formula & space group & system & theory & remark & result \\
\hline
SnGeO$_{4}$ & Cmmm & (001) in-plane biaxial strain of +1% & SevenNet-l3i5 (machine-learned potential) & - & E$_{strained}$ − E$_{unstrained}$ 1.942 meV/atom; mean in-plane stress σ$_{∥}$ (positive = tensile) 2.737 GPa \\
rock-salt TiN & Fm-3m & -3.6% uniaxial strain along [111], other dimensions held & MEAM (force field) & - & E$_{strained}$ − E$_{unstrained}$ 19.18 meV/atom; σ$_{uniaxial}$ (tensile > 0) -18.25 GPa \\
GaAlP$_{2}$ & R3m & -1.5% [1$\bar{1}$00] uniaxial strain & PET-OMAD-S (machine-learned potential) & - & E$_{strained}$ − E$_{unstrained}$ 1.685 meV/atom; σ$_{uniaxial}$ (tensile > 0) -1.755 GPa \\
hexagonal close-packed Ir & - & (0001) in-plane biaxial strain of -3% & MEAM (force field) & - & E$_{strained}$ − E$_{unstrained}$ 76.47 meV/atom; mean in-plane stress σ$_{∥}$ (positive = tensile) -31.22 GPa \\
Al4PAs3 & P-43m & +2% uniaxial strain along [001] & PBEsol & - & E$_{strained}$ − E$_{unstrained}$ 2.077 meV/atom; σ$_{uniaxial}$ (tensile > 0) 1.555 GPa \\
O'3-NaNiO$_{2}$ & C2/m & (001) in-plane biaxial strain of -3.6% & r2SCAN & doubtful & E$_{strained}$ − E$_{unstrained}$ 27.60 meV/atom \\
SnO & - & isolated sheet, both in-plane lattice constants changed by +6% & SevenNet-0 (machine-learned potential) & - & E$_{strained}$ − E$_{unstrained}$ 51.18 meV/atom; mean normal membrane stress (tension positive) 3.207 N/m \\
beta-quartz SiO$_{2}$ & - & (0001) in-plane biaxial strain of +2.4% & non-SCC DFTB (tight binding) & - & E$_{strained}$ − E$_{unstrained}$ 6.443 meV/atom; mean in-plane stress σ$_{∥}$ (positive = tensile) 3.313 GPa \\
Ga$_{3}$AlSb$_{4}$ & P3m1 & [1$\bar{1}$00]–[11$\bar{2}$0] shear strain: +0.75% & r2SCAN & - & E$_{strained}$ − E$_{unstrained}$ 0.175 meV/atom; shear stress τ 0.260 GPa \\
orthorhombic BaTiO$_{3}$ & - & (001) in-plane biaxial strain of +1% & rigid-ion Morse (force field) & doubtful & E$_{strained}$ − E$_{unstrained}$ 2.710 meV/atom; mean in-plane stress σ$_{∥}$ (positive = tensile) 3.336 GPa \\
In$_{2}$O$_{3}$ & P3$_{1}$21 & (11$\bar{2}$0) in-plane biaxial strain of +1% & MACE-MPA-0 (machine-learned potential) & - & E$_{strained}$ − E$_{unstrained}$ 1.797 meV/atom; mean in-plane stress σ$_{∥}$ (positive = tensile) 2.225 GPa \\
Hg5SSe4 & R3m & +1% uniaxial strain along [0001] & PBEsol & - & E$_{strained}$ − E$_{unstrained}$ 0.518 meV/atom; σ$_{uniaxial}$ (tensile > 0) 0.606 GPa \\